formula  symmetry  case  functional  remark  result  measured
HfTa3C3  R3m  -  r²SCAN  -  lattice constant a 3.159 Å; lattice constant c 30.79 Å  -
TaMoS3Se  P-3m1  neutral vacancy on the Se sublattice, 36-atom host supercell  r²SCAN+SOC  -  density of states within about 0.4 eV of the Fermi level 0.269 states/eV per atom  -
W4Ni9  R-3m  (10-11) surface plane, film thickness 3.9 Å  r²SCAN+rVV10  doubtful: it includes the strain energy of another functional's geometry  surface energy 3.1 J/m2  -
Bi3GaO6  P21/c  N substituting for O (site 2 of 3), 1 in 24  GGA-PBEsol  -  net spin moment of the cell 1 μB; largest spin moment on one atom 0.403 μB  -
Co3NiSe7S  Cm  -  PET-OMat-S (machine-learned potential)  doubtful: it includes the strain energy of another functional's geometry  energy of mixing from Co3NiSe8 and Co3NiS8 in the C2/m structure 0.081 meV/atom  -
AuSe6Br2  P-1  neutral Au interstitial, 27-atom cell  LDA  doubtful: the average over energy may be far from the value at the Fermi level itself, and can even change the other way  density of states within about 0.4 eV of the Fermi level 0.278 states/eV per atom  -
HfZr4Se7Te3  P3m1  neutral vacancy on the Zr sublattice (site 4 of 4), 45-atom host supercell  r²SCAN+D3(BJ)  -  mean outward shift of the defect site's first shell of neighbours -0.096 Å; largest shift of a host atom 0.236 Å  -
Nb2MoGa2  P4/mbm  -  GGA-PBEsol  -  density of states within about 0.4 eV of the Fermi level 0.443 states/eV per atom  -
Ag2MnF6  C2/m  F-site O (site 2 of 2), 5.56% O substitution  optPBE-vdW  -  net spin moment of the cell 8.001 μB; largest spin moment on one atom 2.732 μB  -
TiMo3Se6Te2  Imm2  Br substituting for Se (next to 3 Mo), 1 in 12  HSEsol  -  density of states within about 0.4 eV of the Fermi level 0.159 states/eV per atom  -
Zr3Au2Zn4  -  (001)-oriented film, ~14 Å thick ({10-11} of the parent hexagonal lattice)  GGA-PBEsol  -  lattice constant a 4.477 Å; lattice constant b 9.699 Å; mean distance to the nearest neighbour 2.662 Å; height between the outermost atoms 12.20 Å  -
CoAg3Cu2  P3m1  -  GGA-PBEsol  without LO-TO splitting  highest zone-center phonon frequency 252 cm-1  -
AlBAs2  R3m  neutral Al vacancy (site 2 of 2), 72-atom cell  r²SCAN  -  mean outward shift of the defect site's first shell of neighbours -0.304 Å; largest shift of a host atom 0.341 Å  -
Cu2InAlO4  Pmma  neutral vacancy on the Al sublattice, 32-atom host supercell  DD-r²SCANH  doubtful  theoretical widest gap near the Fermi level 0.525 eV  -
CaGe4O9  C2  -  HSE06  -  lattice constant a 7.219 Å; lattice constant b 11.13 Å; lattice constant c 4.713 Å; density 4.634 g/cm³; mean distance to the nearest neighbour 1.799 Å; β of the conventional cell 116.1 °  CaGe4O9 (hexagonal): density 4.61 g/cm³
CoSe2  Fd-3m  (001) surface plane, film thickness 11.9 Å  LDA  doubtful: it includes the strain energy of another functional's geometry  surface energy 0.6 J/m2  -
CsTiSeS2  P-1  (100) surface plane, film thickness 5.4 Å  AM05  -  ionization energy 4.6 eV  -
CuAg2InTiSe4  P-42m  -  MACE-MPA-0 (machine-learned potential)  -  formation energy -0.5 eV/atom  -
TiNb5  C2/m  Zr substituting for Ti, 1 in 4  PET-MAD-S 1.6 (machine-learned potential)  -  substitution energy 0.2 eV  -
IrSiTe  P21/c  (100) surface plane, film thickness 5.8 Å  GGA-PBEsol  -  ionization energy 5.2 eV  -
La5ZnPb3  P63/mcm  -  vdW-DF3-opt1  -  density of states within about 0.4 eV of the Fermi level 1.115 states/eV per atom  -
CsCl-type TiRu  -  Ru-site Ni, site fraction 1/16  MGGAC  -  density of states within about 0.4 eV of the Fermi level 0.373 states/eV per atom  -
Zr2AuB2  Cmmm  Sc substituting for Zr, 1 in 12  r²SCAN  -  density of states within about 0.4 eV of the Fermi level 0.461 states/eV per atom  -
Y2Au3Al4Sn  P-4m2  neutral Al-on-Y antisite, 40-atom cell  MS0  -  density of states within about 0.4 eV of the Fermi level 0.303 states/eV per atom  -